[DFT (LDA)] cubic MgSeO (P213) (remark: doubtful: it includes the strain energy of another functional's geometry): formation energy referenced to the Pa-3 phases of MgO2 and MgSe2 = -21.86 meV atom⁻¹